## reduced-density amorphous InGaZnO₄ (ρ = 4.75 g cm⁻³), In atom (neighbours O at 2.06, 2.08 and 2.14 Å; H at 1.71 Å; nearest metal Zn at 3.16 Å; 1.71 Å from the defect) at interstitial H (charge -1; as H on metal; nearest metals In at 1.7 Å, Zn at 2.8 Å, Ga at 3.6 Å and Ga at 3.8 Å)
HSE06 ΔSCF on r2SCAN geometries results
remark: not checked against measurements; a learned potential made the glass; usually not the lowest form at this charge; without the cell's charged background, about 0.2 eV higher per unit of positive charge
In 3d XPS binding energy shift vs. the mean over In atoms in the defect-free film: -0.32 eV